First-principles data

the aqueous cleavage of the Si-O bond of Si(OH)2-O in the ring Si(OH)2O(SiH2O) (a cluster model of strained SiO2) by OH⁻, 3 further explicit waters, etchant at 1 mol/L, associative path by PBE0-D3(BJ)/SMD//B3LYP-D4 (remark: this method missed its lab check) => Gibbs free energy of the product complex relative to the separated reactants at 25 °C -115.9 kJ/mol
aqueous SiF3-OSi(OH)F2 + HF + H3O⁺ reaction (Si–O cleavage, SiO2 cluster model), associative mechanism, 3 additional explicit waters, preformed etchant complex at 1 mol/L by ωB97M-V/SMD//B3LYP-D4 (remark: this method missed its lab check) => Gibbs free energy of the product complex relative to the separated reactants at 25 °C 30.0 kJ/mol
aqueous cleavage of the Si-N bond of Si(NH2)2F-NHSiH3 (a cluster model of silicon nitride) by NH2OH (by its O), associative attack at 1 molar etchant, with 3 more water molecules included explicitly by ωB97M-V/SMD//B3LYP-D4 (remark: this method missed its lab check) => Gibbs free energy of the product complex relative to the separated reactants at 25 °C -27.2 kJ/mol
cleavage of the Si–Ge bond by aqueous F⁻ in the SiH3-GeH3 cluster model of SiGe, associative attack at 1 molar etchant, with 3 more water molecules included explicitly by DLPNO-CCSD(T)/CBS//B3LYP-D4 plus ωB97M-V/SMD solvation (remark: this method missed its lab check) => Gibbs free energy of the product complex relative to the separated reactants at 25 °C -20.1 kJ/mol
aqueous-phase scission of the silicon–germanium bond in Si(GeH3)2(OH)-GeH3 (a molecular model for SiGe) by the OH⁻ ion, associative attack at 1 molar etchant, with 3 more water molecules included explicitly by r2SCAN-D4/SMD//B3LYP-D4 (remark: this method missed its lab check) => Gibbs free energy of the product complex relative to the separated reactants at 25 °C -81.1 kJ/mol
rupture of the Si–N linkage of Si(OH)2F–NHSiH3 (a molecular model of silicon nitride) on reaction with the F⁻ ion in water, associative attack at 1 molar etchant, with 3 more water molecules included explicitly by PBE0-D3(BJ)/SMD//B3LYP-D4 (remark: this method missed its lab check) => Gibbs free energy of the product complex relative to the separated reactants at 25 °C -16.8 kJ/mol
aqueous cleavage of the Si-Si bond of SiH(OH)-SiH2 in the ring SiH(OH)(SiH2)4 (a cluster model of amorphous silicon) by HF2⁻, associative attack at 1 molar etchant, with 3 more water molecules included explicitly by r2SCAN-D4/SMD//B3LYP-D4 (remark: this method missed its lab check) => Gibbs free energy of the product complex relative to the separated reactants at 25 °C -101.4 kJ/mol
the aqueous cleavage of the Si-N bond of Si(NHSiH3)3-NH2 (a cluster model of silicon nitride) by H3PO4, 3 further explicit waters, etchant at 1 mol/L, associative path by r2SCAN-D4/SMD//B3LYP-D4 (remark: this method missed its lab check) => Gibbs free energy of the product complex relative to the separated reactants at 25 °C -88.0 kJ/mol
aqueous-phase scission of the germanium–silicon bond in Ge(SiH3)2F-SiH3 (a molecular model for SiGe) by the OH⁻ ion, associative attack at 1 molar etchant, with 3 more water molecules included explicitly by ωB97M-V/SMD//B3LYP-D4 (remark: this method missed its lab check) => Gibbs free energy of the product complex relative to the separated reactants at 25 °C -23.8 kJ/mol
the aqueous cleavage of the Si-O bond of Si(OSiH3)F2-OSiH3 (a cluster model of SiO2) by HCl, 3 further explicit waters, etchant at 1 mol/L, its parts already together, associative path by r2SCAN-D4/SMD//B3LYP-D4 (remark: this method missed its lab check) => Gibbs free energy of the product complex relative to the separated reactants at 25 °C 67.8 kJ/mol
the aqueous cleavage of the Sn-O bond of Sn(OH)3-OSn(OH)3 (a cluster model of SnO2) by F⁻, 4 further explicit waters, etchant at 1 mol/L, a path on which the metal first binds the new group by LC-ωPBE-D3(BJ)/SMD//B3LYP-D4 (remark: this method missed its lab check; includes the metal's uptake of water; the metal may hold too few waters; forms with a further bridge, which can be much lower, were left out) => Gibbs free energy of the product complex relative to the separated reactants at 25 °C -75.0 kJ/mol
aqueous Si(OH)3-NHBH2 + HF + H3O⁺ reaction (Si–N cleavage, SiBN cluster model), associative mechanism, 3 additional explicit waters, preformed etchant complex at 1 mol/L by PBE0-D3(BJ)/SMD//B3LYP-D4 (remark: this method missed its lab check) => Gibbs free energy of the product complex relative to the separated reactants at 25 °C -45.8 kJ/mol
rupture of the Si–N linkage of Si(NH2)3–NH2 (a molecular model of silicon nitride) on reaction with the F⁻ ion in water, associative attack at 1 molar etchant, with 3 more water molecules included explicitly by ωB97M-V/C-PCM//B3LYP-D4 (remark: this method missed its lab check) => Gibbs free energy of the product complex relative to the separated reactants at 25 °C 9.4 kJ/mol
Ge-Ge bond-breaking attack of OH⁻(aq) on the Ge(OH)3-GeH3 cluster model of germanium, associative attack at 1 molar etchant, with 3 more water molecules included explicitly by LC-ωPBE-D3(BJ)/SMD//B3LYP-D4 (remark: this method missed its lab check) => Gibbs free energy of the product complex relative to the separated reactants at 25 °C 0.4 kJ/mol
the aqueous cleavage of the Si-N bond of Si(NH2)2F-NHSiH3 (a cluster model of silicon nitride) by OH⁻, 2 further explicit waters, etchant at 1 mol/L, associative path by r2SCAN-D4/SMD//B3LYP-D4 (remark: this method missed its lab check) => Gibbs free energy of the product complex relative to the separated reactants at 25 °C -38.2 kJ/mol
wet-chemical oxidation of the silicon–tin bond in Si(OH)3–SnH3 (SiGeSn cluster model) by aqueous peracetic acid, stepwise oxidative pathway, 1 M etchant, 3 added explicit waters by PBE0-D3(BJ)/SMD//B3LYP-D4 (remark: this method missed its lab check) => Gibbs free energy of the product complex relative to the separated reactants at 25 °C -444.9 kJ/mol
the aqueous cleavage of the Si-C bond of SiF3-CH3 (a cluster model of a low-k organosilicate) by HF, 6 further explicit waters, etchant at 1 mol/L, associative path by ωB97M-V/C-PCM//B3LYP-D4 (remark: this method missed its lab check) => Gibbs free energy of the product complex relative to the separated reactants at 25 °C -65.5 kJ/mol
bond-cleaving attack of HF, accompanied by AcOH, on the Si–N bond of the Si3N4 cluster model Si(NH2)3-NHSiH3 in water, associative mechanism, 3 additional explicit waters, preformed etchant complex at 1 mol/L by ωB97M-V/C-PCM//B3LYP-D4 (remark: this method missed its lab check) => Gibbs free energy of the product complex relative to the separated reactants at 25 °C -85.3 kJ/mol
the aqueous cleavage of the Si-O bond of SiF3-OPO(OH)2 (a cluster model of phosphosilicate glass) by HF2⁻, 3 further explicit waters, etchant at 1 mol/L, associative path by r2SCAN-D4/SMD//B3LYP-D4 (remark: this method missed its lab check) => Gibbs free energy of the product complex relative to the separated reactants at 25 °C -110.9 kJ/mol
the aqueous cleavage of the Al-O bond of Al(OH)2(H2O)-OSi(OH)3 (a cluster model of a silicate of Al) by NH3, 3 further explicit waters, etchant at 1 mol/L, a path on which the metal first binds the new group by ωB97M-V/C-PCM//B3LYP-D4 (remark: this method missed its lab check; includes the metal's uptake of water; the metal may hold too few waters; forms with a further bridge, which can be much lower, were left out) => Gibbs free energy of the product complex relative to the separated reactants at 25 °C 0.4 kJ/mol
Si–N scission of a water-solvated silicon nitride cluster (Si(NH2)(OH)2-N(SiH3)2) by HF in combination with the H3O⁺ cation, associative mechanism, 3 additional explicit waters, preformed etchant complex at 1 mol/L by LC-ωPBE-D3(BJ)/SMD//B3LYP-D4 (remark: this method missed its lab check) => Gibbs free energy of the product complex relative to the separated reactants at 25 °C -77.0 kJ/mol
Si–N bond-breaking step in wet etching of silicon nitride by aqueous F⁻ (Si(OH)-NH at one corner of a Si4(NH)6 cage cluster, H at the others), associative attack at 1 molar etchant, with 3 more water molecules included explicitly by r2SCAN-D4/SMD//B3LYP-D4 (remark: this method missed its lab check) => Gibbs free energy of the product complex relative to the separated reactants at 25 °C -74.7 kJ/mol
the aqueous cleavage of the Ga-Sb bond of Ga(OH)2(H2O)-SbH2 (a cluster model of GaSb) by HF, 3 further explicit waters, etchant at 1 mol/L, a path on which the metal first binds the new group by LC-ωPBE-D3(BJ)/SMD//B3LYP-D4 (remark: this method missed its lab check; includes the metal's uptake of water; the metal may hold too few waters) => Gibbs free energy of the product complex relative to the separated reactants at 25 °C -4.7 kJ/mol
HF2⁻-induced splitting of the B–O bond in the borosilicate glass model B(OH)2-OSi(OH)3 under aqueous conditions, associative attack at 1 molar etchant, with 3 more water molecules included explicitly by PBE0-D3(BJ)/SMD//B3LYP-D4 (remark: this method missed its lab check) => Gibbs free energy of the product complex relative to the separated reactants at 25 °C 8.4 kJ/mol